Calculated properties

Formula	Space group	System	Theory	Theoretical widest DOS gap near the Fermi level E$_F$ [eV]	Theoretical occupied-unoccupied gap [eV]
Ge$_7$S$_2$Te$_5$	Cm	selenium replacing tellurium (site 3 of 5), 1 in every 15 substituted	HSE06	0.802	0.802
GeHf$_2$O$_8$Si	Cmm2	indium replacing silicon, 1 in every 4 substituted	HSE06	4.363	0.000
monoclinic NaO2Br	P21/c, #14	substitutional chlorine on the bromine site (Cl_Br), doped with 25% chlorine	r2SCAN50	7.044	7.044
As$_2$CuIn$_3$Se$_2$	P$\bar{4}$m2	-	HSE06	0.432	0.432